r2SCAN run on amorphous InGaZnO4, O atom (bonded to 3 In; 3.15 Å from the defect) at an O vacancy holding one H (charge +1; as H on metal; the missing O was bonded to 3 In and 1 Zn; nearest metals Zn at 2.1 Å, In at 2.1 Å, In at 2.6 Å, In at 2.8 Å and Ga at 3.0 Å) (remark: not checked against measurements; a learned potential made the glass; the structure isn't a minimum in HSE06; without the cell's charged background, about 0.2 eV higher per unit of positive charge; with the core hole its sign may differ) finished: initial-state O 1s binding energy relative to the average for oxygen in the defect-free film = -0.14 eV, initial-state O 1s core-level binding energy shift relative to the same atom in the defect-free structure = -0.04 eV